Simulation summary

1. gaseous Ni(Me-amd)2, name: bis(N,N'-dimethylacetamidinato)nickel: ωB97M-V//ωB97X-D3(BJ) (remark: not checked against measurements; far from the other functionals) IE_v 6.73 eV
2. monoclinic HfO₂ in P2₁/c, magnesium-copper pair (Mg_Hf–Cuᵢ), +2 charge state, S = 1/2, symmetry close to C1: DD-PBE0 on HSE06 geometries total net spin on copper atoms 0.00 electrons, total net spin on hafnium atoms -0.03 electrons, total net spin on magnesium atoms 0.00 electrons, total net spin on oxygen atoms 1.03 electrons
3. aqueous-phase reaction of HO₂⁻ with the silicon cluster model Si(SiH₃)F₂-SiH₃ that breaks the Si–Si bond but not the O–O bond, microsolvated by 3 extra waters, 1 mol/L etchant, associative route: ωB97M-V/C-PCM//B3LYP-D4 (remark: this method missed its lab check; the change with temperature is unreliable; another of the molecules may react from a side branch more easily) decadic logarithm of the Eyring–Polanyi rate per bond in s⁻¹ at 80 °C with etchant at 1 mol dm⁻³ 3.3
4. the first transition state in the aqueous cleavage of the Si-Ge bond of SiH2(GeH3)-GeH3 (a cluster model of SiGe) by F⁻ with NH4⁺, 3 further explicit waters, etchant at 1 mol/L, its parts already together, associative path; at this point: Si-F forms: B3LYP-D4/C-PCM Si–Ge(leaving group) distance 2.437 angstrom, abs(ν_imag) 114 cm-1, length of the forming Si–F bond 2.334 angstrom, attack angle relative to the bond to the leaving group 176 °
5. HF-mediated In–P bond scission in the InP model cluster In(OH)₂(H₂O)-PH₂ in water, 1 M etchant, 6 more waters treated explicitly, bond from the metal to the incoming group forms first: ωB97M-V/SMD//B3LYP-D4 (remark: this method missed its lab check; no saddle was found, so a constrained structure stands in for it; includes the metal's uptake of water; the metal may hold too few waters) ΔG‡ for In-P bond cleavage via TS3 measured from the separated reactants at 25 °C -11.2 kJ/mol
6. amorphous gallium-zinc oxide (1:2 Ga:Zn), Zn atom (bonded to 4 O; 3.58 Å from the defect) at an O vacancy holding one H (charge +1; as H on metal; the missing O was bonded to 1 Ga and 2 Zn; nearest metals Ga at 1.8 Å, Zn at 1.9 Å, Zn at 2.4 Å, Zn at 3.3 Å and Zn at 3.4 Å): HSE06 on r2SCAN geometries (remark: such values missed their lab check; a learned potential made the glass) ⁶⁷Zn quadrupole coupling constant (C_Q) -25.4 MHz
7. N replacing O near the interface of an amorphous Al₂O₃ layer on amorphous InGa₃Zn₂O₈, a-Al₂O₃ side, 0.7 Å from interface 1, site with 3 Al nearest neighbors: TASK (remark: one site in one model; the glass itself may hold the carrier; includes a wider rearrangement of the stack; not converged with the cell's size; the same calculation in HSE06 missed its lab check) thermodynamic transition level ε(+1/0) relative to the valence band maximum of amorphous InGa₃Zn₂O₈ 0.77 eV
8. hydroxylated α-Al₂O₃(0001) surface with 15.3 bridging OH groups per nm², S atom (in a molecule with no bond to the surface; bonded to H and C; accepting an H bond from O, donating an H bond to O) of intact adsorbed HexSH, surface coverage 0.73 nm⁻²: PBEsol ΔSCF on r2SCAN+rVV10 geometries (remark: its lab check passed, but had no case like this) S 2p3/2 core ionization energy (relative to the vacuum level of the surface with no adsorbate, calibrated using one experimental peak) 167.57 eV
9. a-InGaZnO₄ (6.9 OH/nm²), band of the O-H stretch of OH bonded to Ga and Mo (one mode per cell) at the reacting site after the step O-H* + MoO2Cl2 → O-MoO2Cl* + HCl, cell area 1.2 nm²: r2SCAN+rVV10 (remark: not checked against measurements; one small patch, and a learned potential made the glass; the product may have lower forms) out-of-plane IR intensity per cell 8.9 km/mol
10. protolytic elimination of HCl from WOCl₃F + HF to form WOCl₂F₂ in the gas phase: PBE0-D3(BJ)//ωB97X-D3(BJ) (remark: the same calculation in ωB97M-V missed its lab check on activation energies) ΔH‡(298 K) relative to separated reactants on the singlet surface 19.8 kJ/mol
11. gaseous Cr(CO)5(OH2), name: aquapentacarbonylchromium: binary-encounter-Bethe (BEB) theory on Hartree-Fock orbitals with an ωB97M-V threshold (remark: not checked against measurements; its ionization threshold is unsure) total electron ionization cross section at 50 eV 16.3 Å², total electron ionization cross section at 70 eV 18.5 Å², total electron ionization cross section at 100 eV 19.1 Å², total electron ionization cross section at 200 eV 16.7 Å², total electron ionization cross section at 500 eV 10.6 Å², total electron ionization cross section at 1000 eV 6.67 Å²
12. anatase cell of 16 TiO₂ units with 1 Mg and 2 Sb occupying Ti positions, space group C2, fully optimized lattice, most stable atomic arrangement found, axes referred to ideal anatase with a ≤ b: r2SCAN+rVV10 (remark: not checked against measurements; includes local shifts around the defects) average Ti polar off-centering along a 0.010 angstrom, mean Ti polar displacement along the b axis 0.010 angstrom, site-averaged Ti polar displacement δ_c 0.000 angstrom, ionic polarisation using formal charges 1.5 μC/cm2
13. amorphous 3:1:2 indium-gallium-zinc oxide, In atom (bonded to 6 O; 3.59 Å from the defect) at interstitial H (charge -1; as H on metal; nearest metals In at 1.8 Å, Zn at 2.0 Å, Ga at 2.7 Å, In at 2.8 Å and Zn at 2.9 Å): r2SCAN meta-GGA (remark: such values missed their lab check, which had only other elements; a learned potential made the glass; usually not the lowest form at this charge; includes a lasting rearrangement of the glass) indium-115 quadrupolar coupling C_Q 157 MHz, quadrupole asymmetry parameter η 0.09
14. diffusion of the O self-interstitial along the (110) twin boundary in monoclinic ZrO2, with charge 0: HSE06 hybrid DFT (remark: the same calculation in r2SCAN missed its lab check) segregation energy referenced to the identical defect in bulk ZrO₂ (negative values favor segregation) -0.40 eV
15. Ga replacing Hf near the interface of an amorphous HfO₂ layer on amorphous In₃GaZn₂O₈, a-HfO₂ side, 1.2 Å from interface 2, site with 6 O nearest neighbors: HSE06 hybrid DFT (remark: one site in one model; involves a charge at which the stack's own anions bond to each other; this method missed its lab check) thermodynamic transition level ε(+1/-1) relative to the valence band maximum of amorphous In₃GaZn₂O₈ 1.70 eV, (+1/-1) charge transition level below the CBM of amorphous In₃GaZn₂O₈ 0.57 eV, thermodynamic transition level ε(+1/-1) relative to the valence band maximum of amorphous HfO₂ 1.65 eV, (+1/-1) charge transition level below the CBM of amorphous HfO₂ 3.91 eV
16. InAs (110) surface, otherwise clean, reaction PH2* → PH* + H* (decomposition of an adsorbed fragment; the group's H moves to a surface As atom that is three or more bonds from its site) at two bonded surface atoms (In-PH2 and As-H), 1.57 nm² surface cell: r2SCAN+rVV10 (remark: the surface rearranged as it relaxed) d(H–As) at the TS (bond formed) 1.65 angstrom, transition-state interatomic distance of the P–H bond broken in the reaction 2.01 angstrom, lower bound on ν‡ (imaginary mode, absolute value) 282 cm-1